DFT results

According to revPBE, Bi on the Ni site in NiO (space group R-3m, No. 166) (1-in-14 doping, with -3% equibiaxial strain parallel to (0001)) (remark: doubtful: the moment doesn't fit the electron count, so bands are partly filled on this k-mesh) has a net spin magnetization integrated over the cell of 2.04 μ_B and a largest local spin magnetic moment μ_spin of 1.304 μ_B. According to PBE, Fe substituting for Ga (site 1 of 4) in Ga4PAs3 (space group R3m) (under -0.5% of biaxial strain in the (0001) plane ({111} on the underlying cubic axes), 1 in 16) (remark: doubtful: the moment doesn't fit the electron count, so bands are partly filled on this k-mesh) has a net spin magnetization integrated over the cell of 4.064 μ_B and a largest local spin magnetic moment μ_spin of 3.008 μ_B. According to r2SCAN, Mg on the Na site in NaLaO2 (space group I4_1/amd, No. 141) (1 in every 8 substituted) (remark: doubtful) has a net spin magnetization integrated over the cell of 0.001 μ_B and a largest local spin magnetic moment μ_spin of 0.000 μ_B. At the r2SCAN level, Li on the Mg site in a sheet of MgH2O2 (1 in every 7 substituted) shows a net spin magnetization integrated over the cell of 1 μ_B and a largest local spin magnetic moment μ_spin of 0.099 μ_B. According to PBE, Cd substituting for Al (5-fold site) in Al2O3 (space group R3m) (1 in 14) has a net spin magnetization integrated over the cell of 0.924 μ_B and a largest local spin magnetic moment μ_spin of 0.196 μ_B. According to PBE, Bi on the Zr site in ZrGe2SiO8 (space group C2/m, No. 12) (1 in every 4 substituted) has a net spin magnetization integrated over the cell of 1 μ_B and a largest local spin magnetic moment μ_spin of 0.429 μ_B. According to vdW-DF, a neutral Li interstitial in TiAsCl (space group P3m1) (under +1% of biaxial strain in the (0001) plane, 27-atom cell) (remark: doubtful) has a net spin magnetization integrated over the cell of 0.223 μ_B and a largest local spin magnetic moment μ_spin of 0.028 μ_B. At the AM05 level, a neutral Si vacancy defect (site 2 of 2) in GeSi5N8 (space group I-4, No. 82) (28 atoms per supercell) shows a net spin magnetization integrated over the cell of 4 μ_B and a largest local spin magnetic moment μ_spin of 0.624 μ_B.